Calculated properties

rutile titanium dioxide, Tc on the Ti site, spin-polarized, total moment 1 μB at charge state +2 and 2 μB at charge state +1; HSE06 hybrid DFT (remark: depends on the cell's size; from an extrapolated curve; such barriers missed their lab check, and real ones can be far lower); classical capture barrier from the configuration-coordinate curves (electron capture at charge +2): 0.41 eV
the reaction SiCl2N(CH3)2* → SiClN(CH3)2* + Cl* on Mo/Si-terminated tetragonal MoSi2(110); RPBE//rev-vdW-DF2 (remark: no saddle was found on the path); energy of the proposed path's top above the adsorbed reactant: 0.04 eV
[Au(CH₂N₅)₂]- in aqueous media, linear, singlet, ligand bound by 2 ring N; ligand, in any protonation state: 5-aminotetrazolate; ωB97M-V/SMD//B3LYP-D4 with no outer waters; HOMO energy: -8.644 eV; LUMO energy (may be a diffuse state): 1.173 eV; continuum solvation energy: -253.5 kJ/mol; dipole moment (about the center of mass): 11.37 D
indium zinc oxide (amorphous, 1 In per 2 Zn), O atom (bonded to 3 In and 1 Zn; 3.52 Å from the defect) at interstitial H (charge +1; as a hydroxyl; nearest metals Zn at 2.3 Å, In at 2.5 Å, In at 2.6 Å, In at 2.8 Å and In at 2.9 Å); r2SCAN meta-GGA (remark: not checked against measurements; a learned potential made the glass; without the cell's charged background, about 0.2 eV higher per unit of positive charge; with the core hole its sign may differ); initial-state O 1s binding-energy shift (relative to its element's mean in the defect-free film): 0.12 eV; initial-state O 1s binding-energy shift (relative to the same atom without the defect): 0.22 eV
polar o-HfO₂ co-doped on the cation sublattice with Mg (3.12%) and Nb (6.25%), stress-free, Hf₂₉Nb₂MgO₆₄ SQS supercell, one configuration; r2SCAN meta-GGA (remark: not checked against measurements); mean optical permittivity: 4.79
dissociation of adsorbed SiH₃CH₃ into SiH₂CH₃* and H* on the Co/Si-terminated (100) surface of CoSi at a Cp precoverage of 1.9 nm⁻², in-plane cell area 1.56 nm²; optB88-vdW//rev-vdW-DF2 (remark: the same calculation in rev-vdW-DF2 missed its lab check on clean surfaces' barriers); reverse activation barrier from the separately adsorbed products: 0.47 eV; energy of the transition state relative to the gas-phase reactant: -0.96 eV
clean Pt(111), Al atom (in AlCl2; bonded to 2 Cl, and to 2 Pt of the surface) of the adsorbed product of the step AlCl3 → AlCl2* + Cl*, surface concentration Γ = 0.94 nm⁻²; PBEsol ΔSCF on r²SCAN+rVV10 geometries (remark: its lab check passed, but had no case like this; the program warned about the relaxation's electronic state; its calibration, in a metal, may not carry over; the product may have lower forms); core-level Al 2p3/2 binding energy (from the Fermi level, calibrated to one measured line): 73.08 eV
HfS2 (P-3m1) with P on 2.08% of the S sites (6.2×10²⁰ cm⁻³), bulk layered crystal, periodic array of neutral dopants, at the undoped r2SCAN+rVV10 lattice, no spin-orbit coupling; HSE06 on r²SCAN+rVV10 geometries (remark: not checked against measurements; one dopant per cell can't show mixed charge states); number of free carriers per dopant in the host's bands: 0.00
SiO₂-on-silicon system with (110) substrate orientation, added F atom (bonded to 1 Si at 1.59 Å; 2.0 Å into the amorphous SiO2 from the interface) at a Si dangling bond (backed by two O and one Si) with added F (charge 0; 1.7 Å into the amorphous SiO2 from the interface) in a stack; HSE06 ΔSCF (remark: atoms' shifts narrowly missed their lab check; one small model of the interface); core-level F 1s binding energy (from the valence band maximum of Si, calibrated to one measured line): 685.45 eV
HfO2 in Pca21, Al on Hf's site next to Y on Hf's site, charge -1, spin 1/2, about C1 symmetry, nucleus: O with 1 Al at 1.90 Å, 1 Hf at 2.29 Å and 1 Y at 2.56 Å, with the most spin; HSE06 hybrid DFT (remark: this charge is never the stable one; the electron may be partly the host's own); isotropic ¹⁷O hyperfine coupling a: -51.7 MHz; axial ¹⁷O hyperfine coupling b (A∥ = a + 2b): -109 MHz; quadrupole coupling eQVzz/h of ¹⁷O: -11.5 MHz; field-gradient asymmetry η: 0.48; net spin on the atom (in its Voronoi cell): 0.708 electrons; net s spin on the atom (in its PAW sphere): 0.012 electrons
indium zinc oxide (amorphous, 2 In per 1 Zn), In atom (with a share of the trapped electrons; neighbours O at 2.13, 2.18 and 2.23 Å; H at 2.41 Å; nearest metal Zn at 2.83 Å; 1.41 Å from the defect) at an O vacancy with one H 2.8 Å away (charge -1; as H on metal; the missing O was bonded to 3 In; the metals nearest to the vacant site are In at 1.4 Å, Zn at 2.0 Å, Zn at 2.4 Å, In at 2.5 Å and Zn at 3.2 Å); r²SCAN ΔSCF (remark: not checked against measurements; a learned potential made the glass; the structure isn't a minimum in HSE06; it may ionize in a larger cell; metals trap two of the electrons, and in HSE06 such forms are almost never as stable as charge +1; without the cell's charged background, about 0.2 eV higher per unit of positive charge); core-level In 3d binding-energy shift (relative to its element's mean in the defect-free film): -0.05 eV
fcc Cu Σ7(321)[-111] symmetric tilt GB with F solute, substitutional at Cu site, 1.05 solute atoms/nm²; PBEsol + Landauer transport (remark: the same calculation in r2SCAN missed its lab check on pure metals' clean boundaries; may not be converged); specific resistance added to the clean boundary's: 0.085 fΩ m²; specific resistance: 0.240 fΩ m²; mean electron reflection probability: 21.6 %; Landauer conductance per area: 0.8984 ×10¹⁵ S/m²